Simulation summary

At the DFT-LDA level, LaCoIn2Bi (P4/mmm) shows a density of states N(E) averaged over approximately EF ± 0.4 eV of 0.686 states/eV per atom.
At the r2SCAN meta-GGA level, Ru3AsP (P-3m1) (2 + 2 superlattice) shows a density of states N(E) averaged over approximately EF ± 0.4 eV of 0.625 states/eV per atom.
According to rev-vdW-DF2, Cr3Si-type V3Pt has a density of states N(E) averaged over approximately EF ± 0.4 eV of 1.245 states/eV per atom.
According to HSE06 hybrid DFT, In2Se (R-3m) has a density of states N(E) averaged over approximately EF ± 0.4 eV of 0.284 states/eV per atom.
According to GGA-PBEsol, MnFePt2Ni4 (P-4m2) (2 + 2 superlattice) has a density of states N(E) averaged over approximately EF ± 0.4 eV of 1.302 states/eV per atom, a spin polarization near the Fermi level of -1.50 % and a largest local magnetic moment (spin contribution) of 2.964 Bohr magnetons.
At the HSE06 hybrid DFT level, Pt2NiGa (I4/mmm) shows a density of states N(E) averaged over approximately EF ± 0.4 eV of 0.332 states/eV per atom, a spin polarization near the Fermi level of -50.56 % and a largest local magnetic moment (spin contribution) of 1.218 Bohr magnetons.
At the HSE06 hybrid DFT level, Cr4CoRh (F-43m) (1 + 1 superlattice) shows a density of states N(E) averaged over approximately EF ± 0.4 eV of 0.461 states/eV per atom.
At the r2SCAN+rVV10 level, L12 TiCo3 (remark: doubtful) shows a density of states N(E) averaged over approximately EF ± 0.4 eV of 0.742 states/eV per atom, a spin polarization near the Fermi level of -89.94 % and a largest local magnetic moment (spin contribution) of 1.272 Bohr magnetons.
According to AM05, W3Pb (Pm-3n) has a density of states N(E) averaged over approximately EF ± 0.4 eV of 0.559 states/eV per atom.
According to r2SCAN meta-GGA, MgTaPtAu (P4mm) (3 + 3 superlattice) has a density of states N(E) averaged over approximately EF ± 0.4 eV of 0.456 states/eV per atom.
According to r2SCAN meta-GGA, CdInBiSe (R3m) has a density of states N(E) averaged over approximately EF ± 0.4 eV of 0.066 states/eV per atom.
According to r2SCAN meta-GGA, ordered Hf0.5Zr0.5CuGa (P-6m2) (2 + 2 superlattice) has a density of states N(E) averaged over approximately EF ± 0.4 eV of 0.622 states/eV per atom.
At the GGA-PBEsol level, Nb2Se3 (P21/m) shows a density of states N(E) averaged over approximately EF ± 0.4 eV of 0.449 states/eV per atom.
According to r2SCAN meta-GGA, Li4CaPbP2H2 (C2/m) (2 + 2 superlattice) has a density of states N(E) averaged over approximately EF ± 0.4 eV of 0.086 states/eV per atom.
According to GGA-PBEsol, PtCoO2 (R-3m) has a density of states N(E) averaged over approximately EF ± 0.4 eV of 0.252 states/eV per atom.
According to r2SCAN meta-GGA, Li4ReWS6 (R32) (2 + 2 superlattice) has a density of states N(E) averaged over approximately EF ± 0.4 eV of 0.450 states/eV per atom.
According to MS-B86bl, Ni2BC (Amm2) (1 + 1 superlattice) has a density of states N(E) averaged over approximately EF ± 0.4 eV of 0.483 states/eV per atom.
At the r2SCAN meta-GGA level, SrNi3 (R-3m) shows a density of states N(E) averaged over approximately EF ± 0.4 eV of 1.093 states/eV per atom.
According to vdW-DF3-opt1, NbSeS (R3m) (4 + 4 superlattice) has a density of states N(E) averaged over approximately EF ± 0.4 eV of 0.730 states/eV per atom.
According to MS-PBEl, HfTiC (R3m) (1 + 1 superlattice) has a density of states N(E) averaged over approximately EF ± 0.4 eV of 0.441 states/eV per atom.
According to DFT-LDA, Cu3Ni3Sn2 (P-6m2) (1 + 1 superlattice) has a density of states N(E) averaged over approximately EF ± 0.4 eV of 0.513 states/eV per atom.
According to MS2, NaPoSe2 (I41/amd) has a density of states N(E) averaged over approximately EF ± 0.4 eV of 0.211 states/eV per atom.
At the r2SCAN meta-GGA level, HfRu2Cu (P4/mmm) shows a density of states N(E) averaged over approximately EF ± 0.4 eV of 0.991 states/eV per atom.
According to r2SCAN meta-GGA, CoSn2 (I4/mcm) has a density of states N(E) averaged over approximately EF ± 0.4 eV of 0.506 states/eV per atom.
At the GGA-PBEsol level, HgCu2SbSe4 (I-42m) (remark: doubtful: the average over energy may be far from the value at the Fermi level itself, and can even change the other way) shows a density of states N(E) averaged over approximately EF ± 0.4 eV of 0.332 states/eV per atom.
According to GGA-PBEsol, Hf8VMo (P2/m) (1 + 1 superlattice) has a density of states N(E) averaged over approximately EF ± 0.4 eV of 1.093 states/eV per atom, a spin polarization near the Fermi level of -7.17 % and a largest local magnetic moment (spin contribution) of 1.190 Bohr magnetons.
According to GGA-PBEsol, SnSiC (I-4m2) (remark: doubtful: it relaxed to a cell whose proportions differ from the given one's by over 8%) has a density of states N(E) averaged over approximately EF ± 0.4 eV of 0.408 states/eV per atom.
According to OFR2, Cu5Sn (R32) has a density of states N(E) averaged over approximately EF ± 0.4 eV of 0.294 states/eV per atom.
At the HISS level, U2CuNiP4 (P-4m2) (1 + 1 superlattice) shows a density of states N(E) averaged over approximately EF ± 0.4 eV of 0.141 states/eV per atom, a spin polarization near the Fermi level of 14.39 % and a largest local magnetic moment (spin contribution) of 1.843 Bohr magnetons.
At the MS-PBEl level, Ga2SnBi2 (I4/mmm) shows a density of states N(E) averaged over approximately EF ± 0.4 eV of 0.461 states/eV per atom.
At the r2SCAN meta-GGA level, V3Mo3Si2 (R-3) (2 + 2 superlattice) shows a density of states N(E) averaged over approximately EF ± 0.4 eV of 0.470 states/eV per atom.
According to GGA-PBEsol, TaAg (Cmme) has a density of states N(E) averaged over approximately EF ± 0.4 eV of 0.681 states/eV per atom.